Task: estimate the GGA-PBEsol result for Mo3Si4 in I4/mmm.
Answer: energy of formation -0.53 eV per atom

Q: What does r²SCAN give for CdIn4O8Zn in R3m, #160?
A: The energy of formation is -1.69 eV per atom.

Q: What does LDA give for ordered Ta1.5Nb2.5Pt in Amm2, #38 (remark: doubtful: it includes the strain energy of another functional's geometry)?
A: The energy of formation is -0.21 eV per atom.

Task: estimate the r²SCAN result for Al2InSb4Ti in I-4, #82 (remark: doubtful: the run may have ended in a false, metastable or unconverged electronic or spin state).
Answer: energy of formation -0.15 eV per atom